First-principles data

| Compound | System | Method | Remark | Vibrational frequency in the harmonic approximation [cm^-1] |
|---|---|---|---|---|
| α-cristobalite SiO2(101) with 4.9 single silanols per nm² | band of the bend of NH bonded to Mo and N (the lower in wavenumber of 2 such; one mode per cell) at the reacting site after the step O-MoCl4* + N2H4 → O-MoCl3(NHNH2)* + HCl (earlier: MoCl5 binds at O-H and loses Cl as HCl), 1.6 nm² cell | DFT (PBEsol) | such values missed their lab check in r2SCAN+rVV10; the product may have lower forms | 721 |